We ran r2SCAN meta-GGA on a (112)-oriented surface of Co5 Ti1 (No. 123) and found that its surface energy is 2.48 J m-2.